Computed values

Task: estimate the WC result for CrMo₃Ru₂ in R-3m, no. 166 (remark: doubtful).
Answer: D(E) averaged from about 0.2 eV below to about 0.2 eV above E_F 0.712 states/eV per atom

Q: What does vdW-DF2 give for Sr₃PbSe₄ in P4/mmm, no. 123 (+0.5% biaxial strain in the (001) plane)?
A: The calculated bandgap is 1.48 eV.

Task: estimate the BEEF-vdW result for CsRbO₂Cl in Cm, no. 8.
Answer: volume 31.8 Å³/atom

Task: estimate the HSE06 result for Ta₂PtTi₃ in R-3m, no. 166.
Answer: wavenumber of the lowest-lying optical phonon at the Brillouin zone centre (negative if imaginary) 57.74 cm^-1

Q: What does LDA give for Ag2SiTe3 in C2/c?
A: The calculated bandgap is 0.00 eV.

Task: estimate the HSE06 result for MoAs in P-6m2, no. 187 (-3% uniaxial strain along [0001], other dimensions held).
Answer: calculated bandgap 0.00 eV

Task: estimate the LDA result for LaRu₂B₂ in Fddd, no. 70.
Answer: D(E) averaged from about 0.2 eV below to about 0.2 eV above E_F 0.427 states/eV per atom

Task: estimate the HSE06 result for Rb2PdS2 in Immm.
Answer: calculated lowest direct band-gap energy E_dir 2.812 eV

Task: estimate the PBEsol result for Cd₃Mg₂SeTe₄ in I-4m2, no. 119 (at 2 GPa).
Answer: wavenumber of the lowest-lying optical phonon at the Brillouin zone centre (negative if imaginary) 26.61 cm^-1

Task: estimate the LDA result for Fe₃Pb in P6₃/mmc, no. 194.
Answer: D(E) averaged from about 0.2 eV below to about 0.2 eV above E_F 0.792 states/eV per atom, spin polarisation of the electronic states near the Fermi level 2.35 % and maximum spin magnetic moment on a single atom 2.152 Bohr magnetons

Task: estimate the rSCAN result for Ag₅Sn in R32, no. 155 (on the lattice of Pd5Sn).
Answer: D(E) averaged from about 0.2 eV below to about 0.2 eV above E_F 0.234 states/eV per atom

Q: What does r2SCAN+rVV10 give for BiTeF in P3m1, no. 156?
A: The volume is 24.7 Å³/atom.

Task: estimate the r²SCAN result for Na₂TlBiI₆ in R3, no. 146.
Answer: ε_∞ (isotropic average) 4.595 and orientationally averaged refractive index in the long-wavelength limit 2.144

Task: estimate the revM11 result for LiICl2 in P63/mmc.
Answer: calculated bandgap 7.17 eV

Task: estimate the PBEsol result for Ag₃Al₅ in Amm2, no. 38.
Answer: total EPC strength λ 0.407 and mean free path of electrons at 300 K 11.19 nm

Task: estimate the PBEsol result for CsBrF₂ in Pnnm, no. 58.
Answer: wavenumber of the lowest-lying optical phonon at the Brillouin zone centre (negative if imaginary) 24.98 cm^-1, ε_∞ (isotropic average) 2.380 and orientationally averaged refractive index in the long-wavelength limit 1.543